DFT results

Calculations on the isolated neutral V–Y diatomic system (zero of energy at infinitely separated atoms, lowest electronic state obtained) with scalar-relativistic PBE0 (remark: not checked against measurements) yield a two-body interaction energy at 0.25 Å separation of 9362.8 eV, a two-body interaction energy at 0.3 Å separation of 6195.7 eV, a two-body interaction energy at 0.35 Å separation of 4208.4 eV, a two-body interaction energy at 0.4 Å separation of 2891.5 eV, a two-body interaction energy at 0.45 Å separation of 2064.2 eV and a two-body interaction energy at 0.5 Å separation of 1519.4 eV. With scalar-relativistic MP2, we obtain for the isolated neutral Ru–Ir diatomic system (zero of energy at infinitely separated atoms, lowest electronic state obtained) (remark: not checked against measurements; lacks spin-orbit coupling, which matters here; less sure, as one determinant describes the pair poorly; far from CCSD(T), as second order isn't enough) a two-body interaction energy at 2 Å separation of -4.164 eV. With scalar-relativistic MP2, we obtain for an isolated pair of neutral V and Ir atoms (lowest electronic state found, relative to the separate atoms) (remark: not checked against measurements; lacks spin-orbit coupling, which matters here; less sure, as one determinant describes the pair poorly; far from CCSD(T), as second order isn't enough) a two-body interaction energy at 1.8 Å separation of -6.051 eV. Calculations on the isolated neutral C–Cl diatomic system (zero of energy at infinitely separated atoms, lowest electronic state obtained) with scalar-relativistic LDA (remark: not checked against measurements) yield a two-body interaction energy at 0.1 Å separation of 7729.6 eV, a two-body interaction energy at 0.125 Å separation of 5437.4 eV, a two-body interaction energy at 0.15 Å separation of 4029.7 eV, a two-body interaction energy at 0.2 Å separation of 2440.1 eV, a two-body interaction energy at 0.25 Å separation of 1577.7 eV and a two-body interaction energy at 0.3 Å separation of 1056.0 eV. With scalar-relativistic PBE0, we obtain for the isolated neutral S–Lu diatomic system (zero of energy at infinitely separated atoms, lowest electronic state obtained) (remark: not checked against measurements) a two-body interaction energy at 0.6 Å separation of 856.4 eV, a two-body interaction energy at 0.7 Å separation of 501.2 eV, a two-body interaction energy at 0.8 Å separation of 309.5 eV, a two-body interaction energy at 0.9 Å separation of 193.7 eV, a two-body interaction energy at 1 Å separation of 121.4 eV and a two-body interaction energy at 1.1 Å separation of 77.04 eV. Calculations on the isolated neutral Ag–Au diatomic system (zero of energy at infinitely separated atoms, lowest electronic state obtained) with scalar-relativistic MP2 (remark: not checked against measurements) yield a two-body interaction energy at 1.5 Å separation of 32.68 eV, a two-body interaction energy at 1.6 Å separation of 20.19 eV, a two-body interaction energy at 1.8 Å separation of 6.388 eV, a two-body interaction energy at 2 Å separation of 0.556 eV, a two-body interaction energy at 2.2 Å separation of -1.673 eV and a two-body interaction energy at 2.4 Å separation of -2.314 eV. Calculations on the isolated neutral Kr–I diatomic system (zero of energy at infinitely separated atoms, lowest electronic state obtained) with scalar-relativistic r²SCAN (remark: not checked against measurements) yield a two-body interaction energy at 1.3 Å separation of 82.16 eV, a two-body interaction energy at 1.4 Å separation of 57.67 eV, a two-body interaction energy at 1.5 Å separation of 40.69 eV, a two-body interaction energy at 1.6 Å separation of 28.99 eV, a two-body interaction energy at 1.8 Å separation of 15.12 eV and a two-body interaction energy at 2 Å separation of 7.835 eV. Calculations on the isolated neutral Sc–Hg diatomic system (zero of energy at infinitely separated atoms, lowest electronic state obtained) with scalar-relativistic Hartree-Fock (remark: not checked against measurements) yield a two-body interaction energy at 2.2 Å separation of 3.102 eV, a two-body interaction energy at 2.4 Å separation of 1.838 eV, a two-body interaction energy at 2.6 Å separation of 1.171 eV and a two-body interaction energy at 2.8 Å separation of 0.700 eV. Calculations on an isolated pair of neutral Al and Xe atoms (lowest electronic state found, relative to the separate atoms) with scalar-relativistic ωB97M-V (remark: not checked against measurements) yield a two-body interaction energy at 0.25 Å separation of 7476.9 eV, a two-body interaction energy at 0.3 Å separation of 4988.9 eV, a two-body interaction energy at 0.35 Å separation of 3454.1 eV, a two-body interaction energy at 0.4 Å separation of 2437.5 eV, a two-body interaction energy at 0.45 Å separation of 1769.9 eV and a two-body interaction energy at 0.5 Å separation of 1320.3 eV. Calculations on the isolated neutral V–Ge diatomic system (zero of energy at infinitely separated atoms, lowest electronic state obtained) with scalar-relativistic PBE0 (remark: not checked against measurements) yield a two-body interaction energy at 1.2 Å separation of 40.10 eV, a two-body interaction energy at 1.3 Å separation of 25.40 eV, a two-body interaction energy at 1.4 Å separation of 16.01 eV, a two-body interaction energy at 1.5 Å separation of 9.608 eV, a two-body interaction energy at 1.6 Å separation of 5.424 eV and a two-body interaction energy at 1.8 Å separation of 0.953 eV. With scalar-relativistic ωB97M-V, we obtain for the isolated neutral Ga–Hg diatomic system (zero of energy at infinitely separated atoms, lowest electronic state obtained) (remark: not checked against measurements) a two-body interaction energy at 0.8 Å separation of 525.5 eV, a two-body interaction energy at 0.9 Å separation of 326.6 eV, a two-body interaction energy at 1 Å separation of 207.9 eV, a two-body interaction energy at 1.1 Å separation of 131.9 eV, a two-body interaction energy at 1.2 Å separation of 84.30 eV and a two-body interaction energy at 1.3 Å separation of 54.08 eV. With scalar-relativistic LDA, we obtain for the isolated neutral Be–O diatomic system (zero of energy at infinitely separated atoms, lowest electronic state obtained) (remark: not checked against measurements) a two-body interaction energy at 0.6 Å separation of 59.90 eV, a two-body interaction energy at 0.7 Å separation of 32.88 eV, a two-body interaction energy at 0.8 Å separation of 15.33 eV, a two-body interaction energy at 0.9 Å separation of 4.824 eV, a two-body interaction energy at 1 Å separation of -1.132 eV and a two-body interaction energy at 1.1 Å separation of -4.302 eV. Calculations on the isolated neutral Xe–Ir diatomic system (zero of energy at infinitely separated atoms, lowest electronic state obtained) with scalar-relativistic ωB97M-V (remark: not checked against measurements; lacks spin-orbit coupling, which matters here) yield a two-body interaction energy at 2 Å separation of 3.471 eV, a two-body interaction energy at 2.2 Å separation of 0.950 eV, a two-body interaction energy at 2.4 Å separation of 0.203 eV, a two-body interaction energy at 2.6 Å separation of 0.179 eV and a two-body interaction energy at 2.8 Å separation of 0.059 eV. Calculations on the isolated neutral Ar–Ga diatomic system (zero of energy at infinitely separated atoms, lowest electronic state obtained) with scalar-relativistic CCSD(T) (remark: not checked against measurements) yield a two-body interaction energy at 1.5 Å separation of 13.40 eV, a two-body interaction energy at 1.6 Å separation of 9.305 eV, a two-body interaction energy at 1.8 Å separation of 4.645 eV, a two-body interaction energy at 2 Å separation of 2.409 eV, a two-body interaction energy at 2.2 Å separation of 1.270 eV and a two-body interaction energy at 2.4 Å separation of 0.662 eV. With scalar-relativistic MP2, we obtain for the isolated neutral Xe–Pb diatomic system (zero of energy at infinitely separated atoms, lowest electronic state obtained) (remark: not checked against measurements) a two-body interaction energy at 1 Å separation of 396.8 eV and a two-body interaction energy at 1.1 Å separation of 258.4 eV. Calculations on the isolated neutral Nb–Te diatomic system (zero of energy at infinitely separated atoms, lowest electronic state obtained) with scalar-relativistic Hartree-Fock (remark: not checked against measurements) yield a two-body interaction energy at 0.35 Å separation of 8377.3 eV, a two-body interaction energy at 0.4 Å separation of 5750.1 eV, a two-body interaction energy at 0.45 Å separation of 4126.1 eV, a two-body interaction energy at 0.5 Å separation of 3067.6 eV, a two-body interaction energy at 0.6 Å separation of 1777.2 eV and a two-body interaction energy at 0.7 Å separation of 1039.0 eV.